{"formula": "SnAuLa", "sg": "P6_3mc, no. 186", "case": "lattice fixed to that of LaAuGe", "xc": "DFT (PBEsol)", "remark": "doubtful", "density of states within about 0.2 eV of the Fermi level [states/eV per atom]": 0.321}